Simulation summary

We ran r²SCAN on a Nb<sub>Al</sub> center in alpha-AlF<sub>3</sub> and found that its Bader charge of the Nb atom (defect charge +2) is 3.23 e, its Bader charge of the Nb atom (defect charge +1) is 2.80 e, its Bader charge of the Nb atom (defect charge 0) is 2.28 e and its Bader charge of the Nb atom (defect charge -1) is 1.66 e.